At the r2SCAN meta-GGA level, I at an interstitial site (I_i) in copper dialuminide (space group #140) (p(HI) = p(H2) = 1 bar, assuming no compound formation) (remark: not checked against measurements; the small cell strains the interstitial, raising its energy) shows a common logarithm of the equilibrium I-to-host atom ratio in solid solution at 100 °C of -68.7, a common logarithm of the equilibrium I-to-host atom ratio in solid solution at 400 °C of -40.2 and a common logarithm of the equilibrium I-to-host atom ratio in solid solution at 800 °C of -26.9.
At the RPBE on rescaled r²SCAN geometries level, I at an interstitial site (I_i) in iridium (space group #225) (in equilibrium with I2 at 1 bar, compound phases excluded) (remark: not checked against measurements; the small cell strains the interstitial, raising its energy) shows a common logarithm of the equilibrium I-to-host atom ratio in solid solution at 100 °C of -170.9, a common logarithm of the equilibrium I-to-host atom ratio in solid solution at 400 °C of -97.3 and a common logarithm of the equilibrium I-to-host atom ratio in solid solution at 800 °C of -63.1.
According to RPBE on rescaled r²SCAN geometries, one iodine atom captured by a single vacancy in tungsten (space group #229) (exposed to I2 gas at 1 bar, equilibrium vacancy population, compound formation suppressed) (remark: not checked against measurements) has a common logarithm of the equilibrium I-to-host atom ratio in solid solution at 100 °C of -75.4, a common logarithm of the equilibrium I-to-host atom ratio in solid solution at 400 °C of -44.0 and a common logarithm of the equilibrium I-to-host atom ratio in solid solution at 800 °C of -29.3.